Computed values

At the PBEsol level, Hᵢ-Fᵢ in Ge (at the measured lattice, charge 0, C3v symmetry, local vibrational mode: the 2nd highest of 3, mainly a stretch of Ge-F) (remark: the structure may be metastable in r2SCAN) shows a harmonic vibrational frequency (64-site supercell, single k-point) of 406 1/cm.

According to r²SCAN, a Zn atom (bonded to 4 O; 2.71 Å from the defect) at interstitial H (charge -1; as a hydroxyl; nearest metals Ga at 2.5 Å, Zn at 2.6 Å, Zn at 2.7 Å, In at 2.7 Å and Zn at 2.8 Å) in a-InGaZnO₄ cooled at a rate of 270 × 10¹² K/s (remark: not checked against measurements; a learned potential made the glass; it may ionize in a larger cell; metals trap two of the electrons, and in HSE06 such forms are almost never as stable as charge +1; includes a lasting rearrangement of the glass; without the cell's charged background, about 0.2 eV higher per unit of positive charge; with the core hole its sign may differ) has an initial-state Zn 1s binding energy relative to the average for zinc in the defect-free film of -0.23 eV and an initial-state chemical shift of the Zn 1s XPS binding energy from the same atom's defect-free value of -0.16 eV.

At the rev-vdW-DF2 level, an ordered monolayer of the thiol C11H24OS (R-SH → RS* + ½ H2, R = 11-hydroxyundecyl) on bare W(110) substrate (4.72 molecules per square nanometre, with 1 in the computational cell) shows a no. of gauche bonds in tails of 0 per cell, a number of adsorbate–surface bonds averaged over the molecules of 3 per molecule and an average S–W bond length (molecule–surface) of 2.48 Å.

According to r²SCAN+rVV10, the reaction MoO2Cl2 → MoOCl2* + O* at a full inhibitor layer of acetic acid (bound by AcOH → C2H3O2* + ½ H2; 7.6 per nm²), less one molecule per cell, on bare Ru(0001) (1.57 nm² cell) (remark: not checked against measurements; an unconfirmed saddle) has a saddle-point energy relative to the isolated reactants of -0.40 eV and a transition-state destabilization by the inhibitor (positive if raised), inhibited minus uninhibited surface at their respective best sites of 2.67 eV.

At the TASK on r²SCAN geometries level, tellurium-doped InAs (F-43m) with a dopant concentration of 5.6×10²⁰ atoms/cm³ (3.12% of the arsenic replaced) (ordered neutral dopants, r2SCAN+rVV10 lattice parameters of the pristine host, spin-orbit coupling neglected) (remark: the same calculation in HSE06 missed its lab check) shows a calculated band-gap change ΔE_g for jellium electron doping of the pure host to the same carrier concentration of -0.019 eV.

At the r²SCAN+rVV10 level, HBr on clean Ir(111) (intact molecule, surface coverage 0.98 nm^-2) (remark: at best metastable, as a reacted form is lower in r2SCAN+rVV10) shows a net QTAIM charge of the adsorbate of 0.14 e and a ΔΦ_ads of -0.69 eV.

At the r²SCAN level, interstitial H next to interstitial H in theta-Al2O3 (space group C2/m) (in its lowest form at each charge) (remark: the pair may not be bound; not checked against measurements) shows a P_min (q = -2, E_F at VBM), lowest principal value of the elastic dipole tensor P_ij (P > 0 for expansion) of 4.8 eV, a middle eigenvalue of the elastic dipole tensor, charge state -2, E_F at the valence band maximum (positive for lattice expansion) of 11.3 eV and a highest elastic dipole principal value for the defect with charge -2, Fermi level at the top of the valence band (expansion positive) of 26.1 eV.

At the rev-vdW-DF2 level, nickel–CH₃N(CH₃)CHCH(CH₃)O fragment on the Ni/Si-terminated NiSi(111) surface shows a net atoms-in-molecules (AIM) charge of the adsorbate of -0.93 e, a change in work function due to adsorption of one adsorbate per 1.16 nm² of -1.24 eV and a highest unscaled harmonic adsorbate frequency ω_max of 3069 1/cm.

According to r²SCAN-D4//ωB97X-D3(BJ), the reaction Ru(NH₃)(g) → Ru(g) + NH₃(g) (remark: not checked against measurements; a ground state's spin is unsure; an atom's spin-orbit lowering may be too small) has a D_0 of 0.45 eV.

At the transition-state theory on HSE06-D3(BJ)//r²SCAN+rVV10 with a ωB97M-V cluster correction level, the reaction Si-H* + MoO2Cl2 → Si-MoO2Cl* + HCl (ligand exchange on a hydrogen-ended surface) on 2×1-reconstructed Si(100) with each dimer atom terminated by one H (1.18 nm² simulation cell) (remark: not checked against measurements) shows a decadic logarithm of the rate per available site in 1/s, from the gas phase over the barrier, at 1 Torr and 100 °C of -10.8, a decadic logarithm of the rate per available site in 1/s, from the gas phase over the barrier, at 1 Torr and 200 °C of -8.3, a decadic logarithm of the rate per available site in 1/s, from the gas phase over the barrier, at 1 Torr and 300 °C of -6.6, a decadic logarithm of the rate per available site in 1/s, from the gas phase over the barrier, at 1 Torr and 400 °C of -5.4, a lg(k/s⁻¹), adsorbed state → TS, at 100 °C of -6.3 and a lg(k/s⁻¹), adsorbed state → TS, at 200 °C of -2.2.

According to HSE06, interstitial C in beta-Ga2O3 (space group C2/m) (charge +3, spin 1/2, about Cs symmetry, nucleus: Ga with 4 O at 1.79 to 1.96 Å, 2.68 Å from the atom with the most spin) (remark: this charge is never the stable one; the isotropic part lacks core polarization) has an A_iso(⁶⁹Ga) of 147 MHz and an axial hyperfine coupling constant b of ⁶⁹Ga (with A∥ = a + 2b) of 7.11 MHz.

According to CCSD(T)//ωB97X-D3(BJ), the reaction MoFCl₃(g) + e⁻ → MoCl₃⁺(g) + F(g) + 2e⁻ (remark: not checked against measurements) has a thermodynamic threshold energy at 0 K of 13.56 eV.